{"formula": "Ti-doped (20-21)[1-210] symmetric tilt grain boundary in hcp Ru", "case": "1.39 solute atoms per nm²", "xc": "GGA-PBEsol", "remark": "the same calculation in r2SCAN missed its lab check", "ΔE_seg of the lowest-energy segregation site vs. the most stable bulk Ru site (negative = favourable) [eV]": -0.50}